Q: What does r²SCAN+rVV10 and r²SCAN give for BaV2F12 (C2)?
A: The stiffness matrix element C44 is 0.5 GPa, the stiffness matrix element C55 is 9.0 GPa, the stiffness matrix element C66 is 7.7 GPa, the stiffness matrix element C15 is -1.5 GPa, the stiffness matrix element C25 is -0.3 GPa and the stiffness matrix element C35 is -1.8 GPa.

Task: estimate the r²SCAN result for Be4Si2O7(OH)2 (Cmc21).
Answer: stiffness matrix element C44 95.8 GPa, stiffness matrix element C55 59.3 GPa and stiffness matrix element C66 64.8 GPa